First-principles data

Sn2Cd2AsP3 (C2) by HSE06 → theoretical smallest direct gap 0.97 eV, theoretical band gap in the presence of spin-orbit coupling 0.94 eV
U2CaO6 (Immm) by r2SCAN → formation enthalpy -3.56 eV/atom
SrNi2Ir3 (P6/mmm) by r2SCAN → average interband ε2 from 800 to 2500 nm 56.3, ⟨σ_abs⟩/V over the 700–1350 nm band for a small sphere in H₂O 3.3 μm² per μm³, ⟨σ_abs⟩/V over the 400–700 nm band for a small sphere in H₂O 10.4 μm² per μm³
NiCa2TeO6 (100) surface (P2_1/c) by r2SCAN+U → surface formation energy 1.34 J m-2
RuCoSrO5 (P2_1/c) by r2SCAN → K0 117 GPa
Y8P3S4 (C2/m) by linear response in r2SCAN → electron-phonon coupling strength 0.29
Ni4Li3SbO8 (C2/m) by r2SCAN+U → magnetic moment per atom 0.25 μB per atom
HgTm2 (103) surface (I4/mmm) by r2SCAN+rVV10 → workfunction 3.67 eV
Ag3PmTe3 (R-3) by HSE06 (remark: 4f levels left out) → theoretical energy band gap 1.79 eV
Al5As3Se3 (Pmm2) by HSE06 → theoretical energy band gap 2.08 eV
double perovskite NbInBa2O6 by r2SCANh → low-frequency dielectric constant 27.9 [measured: Ba(In0.5Nb0.5)O3 (alloy): static permittivity = 39 (ceramic, microwave frequency)]
Ni4Ti3P4 (Pm) by r2SCAN → theoretical density 5.80 g cm⁻³, signed distance to the hull of all other phases (positive above) -12 meV per atom, cohesive energy (E_coh) 5.22 eV/atom, total DOS at the Fermi energy 0.23 per eV per atom
CoLa2Ca (R3m) by r2SCAN (remark: the magnetic order is undecided) → highest magnetic moment on any atom 0.08 μB, magnetic polarization J 0.03 T, magnitude of the spin polarisation P at the Fermi energy 2 %
CdGeO3 ilmenite (R-3) by r2SCAN → formation enthalpy -1.63 eV/atom
Mn2Ca3O7 (Cmc2_1) by Boltzmann equation in r2SCAN+U → relative contribution of phonon coherences to the lattice thermal conductivity at room temperature (BTE, r2SCAN+U) 15.86 %, average frequency-normalised phonon broadening at room temperature from r2SCAN+U Boltzmann transport calculations 2.32 %
AcAs (Fm-3m) by r2SCAN → lattice thermal conductivity κa at room temperature from r2SCAN BTE calculations 10.16 W/(m·K), b-axis κl at room temperature obtained by solving the BTE with the r²SCAN functional 10.16 W/(m·K), κL along c at room temperature (r2SCAN-BTE) 10.16 W/(m·K), mean free path above which phonons carry half of the heat at room temperature (Boltzmann transport, r²SCAN) 49.2 nm, average LTC at room temperature excluding isotope scattering, from r2SCAN Boltzmann transport calculations 10.16 W/(m·K), τ_4ph⁻¹/τ_tot⁻¹ for heat-carrying modes (r2SCAN-BTE, T = 300 K) 11.4 %
Mn2Rb3Br7 (I4/mmm) by r2SCAN → K0 22 GPa
GaMoNbC (P-3m1) by r2SCAN → magnetic moment per atom 0.00 μB per atom
PdNi7Ge8 (P-1) by r2SCAN → theoretical density 8.34 g cm⁻³, signed distance to the hull of all other phases (positive above) 13 meV per atom, cohesive energy (E_coh) 4.50 eV/atom, total DOS at the Fermi energy 0.30 per eV per atom
Al2C4As2N2H16S7 (C2/c) by r2SCAN+rVV10 → theoretical energy band gap 3.10 eV
Co6Fe (C2/m) by r2SCAN+rVV10 → formation enthalpy -0.06 eV/atom
AgIrNd2 (P2_1/m), wavelength: 350, thickness: 10 by PBEsol, for the best-conducting or the mean polarisation (remark: above a zero of ε1 at 1.57 eV that is too damped to count) → lowest plasmon energy ħω_p (highest-conductivity or averaged polarization) 12.00 eV
Bi2InAu3 (Cmcm) by r2SCAN+rVV10 → shear modulus μ 20 GPa, Young's modulus 56 GPa
In2Mg3S6 (R3) by r2SCAN → theoretical smallest direct gap 2.09 eV